Simulation summary

Q: What does PBEsol give for In substituting for Al in FeGa4Al (I4/mcm) (1 in 4) (remark: doubtful)?
A: The spin polarisation of the electronic states near the Fermi level is -3.61 %, the net spin magnetization integrated over the cell is 0.369 μB and the highest spin moment of any atom is 0.152 μB.

Q: What does PBEsol give for the (101) face of Hf₅MnSb₂ (hafnium manganese antimonide) (I4/mcm) (4.9 Å thin film)?
A: The mean density of states in a window of roughly ±0.2 eV centred on EF is 0.995 states/eV per atom and the highest spin moment of any atom is 0.000 μB.

Q: What does HISS+SOC give for the (100) face of VHfTaC₃ (vanadium hafnium tantalum carbide) (I4mm) (9.4 Å thin film)?
A: The mean density of states in a window of roughly ±0.2 eV centred on EF is 0.252 states/eV per atom.

Task: estimate the r2SCAN result for an intermetallic Pd₅Au(010) slab (C2/m) (8.3 Å thin film).
Answer: electron work function 4.6 eV